DFT results

With HSE06 on r2SCAN geometries, we obtain for an O atom (bonded to 1 In, 1 Ga and 1 Zn; 2.99 Å from the defect) at interstitial H (charge -1; as a hydroxyl; nearest metals Zn at 2.2 Å, Zn at 2.4 Å, In at 2.8 Å, Ga at 2.9 Å and Zn at 3.1 Å) in amorphous form of InGaZnO4 (remark: such values missed their lab check; a learned potential made the glass; metals trap two of the electrons, and in HSE06 such forms are almost never as stable as charge +1; includes a lasting rearrangement of the glass) a ¹⁷O quadrupolar coupling constant C_Q of 4.34 MHz.